First-principles data

We ran r²SCAN on Pd5Pt2Au2 (P-1) and found that its density of states at the Fermi level is 1.23 per eV per atom.

We ran r2SCAN+rVV10 on InAl3Te4 (P63mc) and found that its formation energy from the elements is -0.43 eV/atom.

When tetragonal YbMnCoGe2 (I-4m2, tetragonal) is calculated with r²SCAN, the modulus of the Mn atomic spin moment with SO coupling is 3.29 μ_B, the modulus of the Co atomic spin moment with SO coupling is 0.93 μ_B and the spin contribution to the total magnetic moment with SOC is 2.41 μB per formula unit.

When cubic Cs2MoCl6 (Fm-3m, cubic) is calculated with r2SCAN+U+rVV10, the formation energy from the elements is -1.76 eV/atom. As measured, it has a formation enthalpy of -1512 kJ/mol (single crystal, 298 K).

We ran r2SCAN+U on triclinic Sr5Ca3Mn5Ti3O24 (P1, triclinic) and found that its electron effective mass m* is 0.48 mₑ.

When tetragonal Y5Ni2Ge (I4/mcm, tetragonal) is calculated with r²SCAN, the CIELAB lightness L* is 77, the CIE 1976 a* coordinate is 1, the yellowness (b*) is 6 and the metric chroma C*_ab is 6.

We ran r²SCAN on orthorhombic Y2ZnIn3 (Fmmm, orthorhombic) and found that its average Bader volume of Y is 18.0 Å3, its average Bader volume of Zn is 21.3 Å3 and its average Bader volume of In is 28.6 Å3.

We ran r²SCAN on orthorhombic LaPdGa (Pnma, orthorhombic) and found that its average Bader volume of La is 22.3 Å3, its average Bader volume of Pd is 23.7 Å3 and its average Bader volume of Ga is 19.2 Å3.

We ran r2SCAN+rVV10 on triclinic Li3Pu2Br8 (P-1, triclinic) and found that its electron effective mass for density of states calculations is 16 mₑ, its effective density of states in the conduction band at 300 K is 1.6e+21 per cm³, its gap to the next-higher conduction band in the same spin channel is 0.30 eV, its exchange splitting between the conduction band minima of the two spin channels is 1.83 eV, its m_dh* is 15 mₑ and its effective density of states at the valence band edge at 300 K is 1.5e+21 per cm³.

We ran r2SCAN+rVV10 on monoclinic SrAgCrTe3 (P2_1/m, monoclinic) and found that its Pugh's ratio B/G is 2.32, its longitudinal sound velocity is 3.22 km/s, its shear sound velocity is 1.68 km/s, its mean sound speed is 1.88 km/s, its θ_D is 186 K and its minimum lattice thermal conductivity κ_min is 0.40 W/m-K.

We ran r2SCAN shifted to the HSE06 gap on cubic Li4Al3Si3O12Cl (P-43n, cubic) and found that its direct-transition absorption onset at α = 10 × 10⁴ cm⁻¹ is 8.18 eV, its optical absorption coefficient for vertical transitions at a wavelength of 589 nm is 0.00 per μm and its limiting efficiency of a 0.5-micrometre-thick solar cell based on the direct absorption spectrum is 0.0 %.

When hexagonal Zr3RuAl3Si2 (P-62m, hexagonal) is calculated with r²SCAN, the plasma frequency ω_p is 2.85 eV, the root-mean-square Fermi velocity is 3.19 ×10⁵ m/s, the electrical resistivity times electron MFP is 22.8 ×10⁻¹⁶ Ω m², the minimum unscreened plasma frequency is 2.76 eV, the maximum Drude plasma frequency is 3.02 eV and the ρ × λ (best axis) is 16.0 ×10⁻¹⁶ Ω m².

When rhombohedral La2MnSnO6 (R-3, rhombohedral) is calculated with r2SCAN+U, the avg. spin mag. moment per Mn (own + induced) is 5 μ_B.

When rhombohedral MnSn3Br8 (R-3m, rhombohedral) is calculated with r2SCAN+U+rVV10, the electron effective mass m* is 0.57 mₑ.

We ran r²SCAN on orthorhombic Ba3HfF10 (Cmcm, orthorhombic) and found that its c-axis hole mass m_h,c is 9.1 mₑ, its hole eff. mass (a direction) is 23 mₑ and its hole effective mass along b is 34 mₑ.

When rhombohedral LaFeO3 (R-3c, rhombohedral) is calculated with GW (G0W0 from r2SCAN), the computed minimum direct band gap is 3.03 eV, the computed energy gap including spin-orbit interaction is 3.03 eV, the quasiparticle weight at the valence band maximum is 0.70 and the quasiparticle weight at the conduction band minimum is 0.65.